formula	space group	functional	remark	result
Al₄Cu₄Si₇P₁₂Se₄	#81	r²SCAN with the gap of HSE06, with independent particles	-	largest principal refractive index at 1310 nm 3.05
RhScO₃	#148	DFT-r2SCAN	-	electronic contribution to the dielectric constant from r2SCAN 6.49
BiSm₈	#139	r²SCAN+rVV10	4f moments left out; the magnetic order is undecided	maximum on-site magnetic moment 0.26 μ_B; net magnetization 0.02 T; magnitude of the spin polarisation P at the Fermi energy 4 %
Ge₂AsTe₂	#160	HSE06 with spin-orbit coupling	-	E_g (HSE06+SOC) 0.21 eV; HSE06 spin splitting at the valence band maximum 230 meV; linear-in-k spin-splitting parameter of the valence band edge from HSE06 2.16 eV Å; relative weight of the Rashba component in the HSE06 valence-band-edge spin texture 100 %; HSE06 VB-edge uniaxial spin fraction 50 %; overall single-axis fraction of the VBM spin texture (HSE06) 50 %